First-principles data

When LaPtCuSn2 (space group P21/m) is calculated with r2SCAN meta-GGA, the Re εr at 633 nm wavelength is 0.41 and the imaginary part of the relative permittivity at 633 nm is 16.
When Y2Ni4ZnSn3 (space group P-4m2) is calculated with r2SCAN meta-GGA, the Re εr at 633 nm wavelength is -5.6 and the imaginary part of the relative permittivity at 633 nm is 12.
When Rh2RuCr (space group #139) is calculated with r2SCAN meta-GGA, the Re εr at 633 nm wavelength is -21 and the imaginary part of the relative permittivity at 633 nm is 44.
We ran r2SCAN meta-GGA on Sn2Rh4Sr (space group #136) and found that its Re εr at 633 nm wavelength is -1.1 and its imaginary part of the relative permittivity at 633 nm is 23.
We ran r2SCAN meta-GGA on Y6C2O2N (space group #12) and found that its Re εr at 633 nm wavelength is 4.6 and its imaginary part of the relative permittivity at 633 nm is 6.6.
We ran r2SCAN meta-GGA on TaAgSe3 (space group #63) and found that its Re εr at 633 nm wavelength is 16 and its imaginary part of the relative permittivity at 633 nm is 6.7.
When IrRhRuTa (space group #47) is calculated with r2SCAN meta-GGA, the Re εr at 633 nm wavelength is 15 and the imaginary part of the relative permittivity at 633 nm is 27.
We ran r2SCAN meta-GGA on Tc3Sc3Pa (space group #160) and found that its Re εr at 633 nm wavelength is 11 and its imaginary part of the relative permittivity at 633 nm is 30.
We ran r2SCAN meta-GGA on Ga9Pd2Mg3 (space group #71) and found that its Re εr at 633 nm wavelength is -12 and its imaginary part of the relative permittivity at 633 nm is 35.
We ran r2SCAN meta-GGA on CuFeY2C (space group #123) and found that its Re εr at 633 nm wavelength is 4.8 and its imaginary part of the relative permittivity at 633 nm is 16.
We ran r2SCAN meta-GGA on CuRhSc2 (space group #225) and found that its Re εr at 633 nm wavelength is -1.2 and its imaginary part of the relative permittivity at 633 nm is 8.8.
When P (space group Imma) is calculated with r2SCAN meta-GGA, the Re εr at 633 nm wavelength is 7.5 and the imaginary part of the relative permittivity at 633 nm is 36.
When Zn2Au9Sr (space group #141) is calculated with r2SCAN meta-GGA, the Re εr at 633 nm wavelength is -17 and the imaginary part of the relative permittivity at 633 nm is 7.5.
When Ir12YB6 (space group #166) is calculated with r2SCAN meta-GGA, the Re εr at 633 nm wavelength is 5.1 and the imaginary part of the relative permittivity at 633 nm is 32.
When La3Rh2Sn4 (space group C2/m) is calculated with r2SCAN meta-GGA, the Re εr at 633 nm wavelength is 3.2 and the imaginary part of the relative permittivity at 633 nm is 16.
When Sc3Sb2Te (space group #194) is calculated with r²SCAN+rVV10, the Re εr at 633 nm wavelength is 9.0 and the imaginary part of the relative permittivity at 633 nm is 9.4.